Calculated properties

1. Si-Si scission by F⁻(aq) (Si model cluster: Si(SiH<sub>3</sub>)F<sub>2</sub>-SiH<sub>3</sub>), no additional explicit H2O molecules, 1 mol/L etchant, associative route: LC-ωPBE-D3(BJ)/SMD//B3LYP-D4 (remark: this method missed its lab check; the change with temperature is unreliable; rough, as its top isn't a saddle; with so few waters the barrier may be far off) log10 of the pseudo-first-order Eyring rate constant per bond in s⁻¹ at 80 °C and 1 mol/L etchant -0.2
2. Ge–Si bond cleavage in GeH(SiH<sub>3</sub>)<sub>2</sub>-SiH<sub>3</sub> (SiGe cluster model) by HF<sub>2</sub>⁻ and NH<sub>4</sub>⁺ in aqueous solution, 1 M pre-complexed etchant, +3 explicit H2O, direct reaction, no adduct formed: PBE0-D3(BJ)/SMD//B3LYP-D4 (remark: this method missed its lab check; the change with temperature is unreliable; ωB97M-V's barriers for Ge and SiGe are far above those from measured etch rates) log10 of the per-bond transition state theory rate in s⁻¹ at 80 °C with 1 M preformed etchant complex -15.1
3. Si–O bond scission by H<sub>2</sub>PO<sub>4</sub>⁻(aq) in the As-doped oxide cluster model Si(OH)<sub>3</sub>-OAs(OH)<sub>2</sub>, 1 M etchant, 3 more waters treated explicitly, associative channel: r²SCAN-D4/SMD//B3LYP-D4 (remark: this method missed its lab check; the change with temperature is unreliable) log10 of the pseudo-first-order Eyring rate constant per bond in s⁻¹ at 80 °C and 1 mol/L etchant 4.7, log10 of the pseudo-first-order Eyring rate constant per bond in s⁻¹ at 160 °C and 1 mol/L etchant 4.3
4. aqueous reaction of NH<sub>3</sub> with Ti(OH)<sub>3</sub>-NHTi(OH)<sub>3</sub> (a model cluster for the oxidised surface of titanium nitride) that breaks the Ti–N bond, 3 extra explicit H2O, [etchant] = 1 M, incoming ligand coordinates to the metal first: r²SCAN-D4/SMD//B3LYP-D4 (remark: this method missed its lab check; the change with temperature is unreliable; the metal has fewer neighbors than in many solids, so may react far more easily than its film; the metal may hold too few waters; ωB97M-V's barriers on metals are below measured ones; forms with a further bridge, which can be much lower, were left out) log10 of the pseudo-first-order Eyring rate constant per bond in s⁻¹ at 80 °C and 1 mol/L etchant 8.4
5. the aqueous cleavage of the Ti-O bond of Ti(OH)F2-OTi(OH)3 (a cluster model of TiO2) by F⁻, 3 further explicit waters, etchant at 1 mol/L, a path on which the metal first binds the new group: PBE0-D3(BJ)/SMD//B3LYP-D4 (remark: this method missed its lab check; the change with temperature is unreliable; the metal has fewer neighbors than in many solids, so may react far more easily than its film; the metal may hold too few waters; ωB97M-V's barriers on metals are below measured ones; forms with a further bridge, which can be much lower, were left out) log10 of the pseudo-first-order Eyring rate constant per bond in s⁻¹ at 80 °C and 1 mol/L etchant 8.2
6. Ge–H bond of GeH(SiH<sub>3</sub>)<sub>2</sub>–H, a SiGe cluster model, cleaved by F⁻ with NH<sub>4</sub>⁺ in water, 1 M pre-complexed etchant, +3 explicit H2O, direct reaction, no adduct formed: PBE0-D3(BJ)/SMD//B3LYP-D4 (remark: this method missed its lab check; the change with temperature is unreliable; ωB97M-V's barriers for Ge and SiGe are far above those from measured etch rates) log10 of the per-bond transition state theory rate in s⁻¹ at 80 °C with 1 M preformed etchant complex -9.6
7. SiF<sub>3</sub>-NHSiH<sub>3</sub> + H<sub>3</sub>O⁺ acid hydrolysis reaction in water (Si–N cleavage, silicon nitride cluster model), no additional explicit H2O molecules, 1 mol/L etchant, associative route: LC-ωPBE-D3(BJ)/SMD//B3LYP-D4 (remark: this method missed its lab check; the change with temperature is unreliable; with so few waters the barrier may be far off; ωB97M-V's Si-N barriers are far below those from measured etch rates) log10 of the pseudo-first-order Eyring rate constant per bond in s⁻¹ at 80 °C and 1 mol/L etchant -1.5, log10 of the pseudo-first-order Eyring rate constant per bond in s⁻¹ at 160 °C and 1 mol/L etchant 1.3
8. the aqueous cleavage of the Si-O bond of Si(OSiH3)F2-OSiH3 (a cluster model of SiO2) by HF2⁻, no further explicit waters, etchant at 1 mol/L, associative path: DLPNO-CCSD(T)/CBS//B3LYP-D4 plus ωB97M-V/SMD solvation (remark: this method missed its lab check; the change with temperature is unreliable; with so few waters the barrier may be far off) log10 of the pseudo-first-order Eyring rate constant per bond in s⁻¹ at 80 °C and 1 mol/L etchant 1.3
9. oxidation of a model Si(100) site by ClO⁻ in water (Si-Si bond of Si(OH)<sub>2</sub>-Si, edge of a Si10 cage with H caps), +3 explicit H2O, 1 M etchant, 1-step oxidation: LC-ωPBE-D3(BJ)/SMD//B3LYP-D4 (remark: this method missed its lab check; the change with temperature is unreliable; only the oxidant's O transfer was searched, and its Cl transfer may be much faster) log10 of the pseudo-first-order Eyring rate constant per bond in s⁻¹ at 80 °C and 1 mol/L etchant 4.6
10. aqueous-phase Si–O bond cleavage by H2O in a Si(CH<sub>3</sub>)F<sub>2</sub>-OSiH<sub>3</sub> cluster model of low-k organosilicate glass, associative mechanism, in pure water, 3 extra water molecules treated explicitly: ωB97M-V/C-PCM//B3LYP-D4 (remark: this method missed its lab check; the change with temperature is unreliable) log10 of the Eyring rate constant per bond (s⁻¹) in pure water at 80 °C -1.1, log10 of the Eyring rate constant per bond (s⁻¹) in pure water at 160 °C -0.1
11. rupture of the Si–O linkage of Si(C<sub>2</sub>H<sub>5</sub>)(CH<sub>3</sub>)<sub>2</sub>–OSiH<sub>3</sub> by aqueous F⁻, as a cluster model of a silylated oxide or low-k film, 1 M etchant, 3 more waters treated explicitly, associative channel: r²SCAN-D4/SMD//B3LYP-D4 (remark: this method missed its lab check; the change with temperature is unreliable) log10 of the pseudo-first-order Eyring rate constant per bond in s⁻¹ at 80 °C and 1 mol/L etchant -2.3
12. breaking of the Si-Si bond by OH⁻ in aqueous solution (silicon below its native oxide modeled as the cluster Si(OSiH<sub>3</sub>)(SiH<sub>3</sub>)<sub>2</sub>-SiH<sub>3</sub>), 1 M etchant, 3 more waters treated explicitly, associative channel: LC-ωPBE-D3(BJ)/SMD//B3LYP-D4 (remark: this method missed its lab check; the change with temperature is unreliable) log10 of the pseudo-first-order Eyring rate constant per bond in s⁻¹ at 80 °C and 1 mol/L etchant 5.2